Simulation summary

WC run on Ag2HgSiSeTe3 (P1) (remark: doubtful: it includes the strain energy of another functional's geometry) finished: E − E(Cm order, 67% unlike pairs) = 52.34 meV/atom
PET-MAD-S 1.6 (machine-learned potential) run on monoclinic CuAg₂NbS₃Te (Cm), Cm configuration, 50% heteroatomic pairs finished: E − E(Cm order, 67% unlike pairs) = 14.11 meV/atom